Crystal, Method, Remark, Thermochemical threshold at 0 K [eV]
electron-impact polar dissociation of PbS gas to S⁻ + Pb⁺, CCSD(T)//ωB97X-D3(BJ), not checked against measurements, 8.77
gas-phase dissociative ionization e⁻ + GaMe2(PH3) → GaMe(PH3) + CH3⁺ + 2 e⁻, PBE0-D3(BJ)//ωB97X-D3(BJ), not checked against measurements, 11.65